compound; space group; case; theory; result
MgSbSe2Br; C2/m; (010) surface, 7.9 Å film; HISS+SOC; calculated direct band gap 2.671 eV
Ca2SiO4 (C2S); C2/c, monoclinic; (001) slab, 14.9-Å-thick slab; HISS; calculated direct band gap 6.399 eV
(001)-oriented BaCaSn surface; Pnma, orthorhombic; 19.1-Å-thick slab; HSE03; calculated direct band gap 0.608 eV
(11-20)-oriented Cd3ZnS3Te surface; R3m, rhombohedral; 12.4-Å-thick slab; PBEsol+D3(BJ); calculated direct band gap 1.299 eV
Ga2SeS; R3m; sheet, 3 layers; HSE06@PBE; calculated direct band gap 2.321 eV
TlNbOBr4; C2, monoclinic; 2D sheet, thickness 1 layer; HSEsol; "calculated direct band gap 2.336 eV; hole effective mass mh* harmonically averaged over directions 0.561 mₑ"
(100)-oriented La2OSe2 surface; Cmc21, orthorhombic; 6.2-Å-thick slab; HISS+SOC; calculated direct band gap 2.729 eV
(11-20)-oriented InBSb2 surface; P3m1, trigonal; 4.0-Å-thick slab; PBEsol; calculated direct band gap 0.668 eV